compound & functional & d$_{min}$(C–Cu), adsorbate C to surface Cu [Å] & d$_{min}$(Si–Cu), adsorbate Si to surface Cu [Å] & length of the C–C bond in the adsorbed state [Å] & longest intra-adsorbate C-Si bond length [Å] \\
\hline
Si(CH$_{3}$)(CHCH$_{2}$)/Cu(111) & rev-vdW-DF2 & 2.26 & 2.29 & 1.38 & 1.90 \\